DFT results

* CuLaSrTe3 [P21/m]: r²SCAN+rVV10 band centre from the valence band top (filled shells, Te 5s) -10.85 eV, electrons per atom (filled shells, Te 5p) 4.8, band centre from the valence band top (filled shells, Te 5p) -2.46 eV
* B10RhY2 [Pbam]: DFT-r2SCAN permittivity at 633 nm (ε1) 8.5, permittivity at 633 nm (ε2) 12
* BrCl7Mn3 [P3m1]: r²SCAN+U+rVV10 resistivity times mean free path along worst axis 673 ×10⁻¹⁶ Ω m², spin polarisation of current 100 %
* Ga2RuSr [R-3m]: DFT-r2SCAN plasma frequency 4.52 eV, rms Fermi velocity 6.30 ×10⁵ m/s, resistivity times mean free path 16.4 ×10⁻¹⁶ Ω m², lowest plasma frequency 1.30 eV, highest plasma frequency 5.45 eV, resistivity times mean free path along best axis 11.4 ×10⁻¹⁶ Ω m²
* Cs2Mo3O9(SeO3) [P63]: r²SCAN shifted to the HSE06 gap refractive index at 589 nm (across c) 2.18, refractive index at 589 nm (along c) 2.12
* Ag(AsF6)F [Imma]: DFT-HSE06 sizes of the largest moments within atomic spheres (Ag) 0.59 μB
* pyrochlore-type O3PbTc: DFT-r2SCAN wavelength (dip in reflectance) 580 nm, reflectance (dip in reflectance) 17 %
* Be2CeH8Li [P-3]: DFT-r2SCAN nearest neighbours (Be–H) 1.41 Å, nearest neighbours (Li–H) 1.92 Å, nearest neighbours (Ce–H) 2.36 Å
* La2FeCo3 [Cm]: DFT-r2SCAN energy of formation 0.09 eV/atom
* In2IrLa2Pd3 [P3m1]: DFT-r2SCAN colour CIELAB (L*) 75, colour CIELAB (a*) 4, colour CIELAB (b*) 0.00, colour CIELAB (C*) 4
* ordered Ba0.8125Sr0.1875 [Amm2]: DFT-r2SCAN volume 65.0 Å³/atom
* NiSSe2Y4 [P2/m]: DFT-r2SCAN resistivity times mean free path along worst axis 58.5 ×10⁻¹⁶ Ω m²
* Cl6Hg3PuS2 [C2/m]: r²SCAN+rVV10 volume 27.1 Å³/atom
* Bi2Hf6Ni [P-62m]: DFT-r2SCAN mean Bader basin volume (Hf) 18.4 Å³, mean Bader basin volume (Ni) 20.2 Å³, mean Bader basin volume (Bi) 30.7 Å³
* LaYAg2Sn2 [P3m1]: DFT-HSE06 theoretical band gap 0.00 eV
* Ca2InRh2 [C2/c]: DFT-r2SCAN states at the Fermi level per eV per atom of its element (Ca 3d) 0.17, states at the Fermi level per eV per atom of its element (Rh 4d) 0.44, states at the Fermi level per eV per atom of its element (In 5s) 0.091, states at the Fermi level per eV per atom of its element (In 5p) 0.43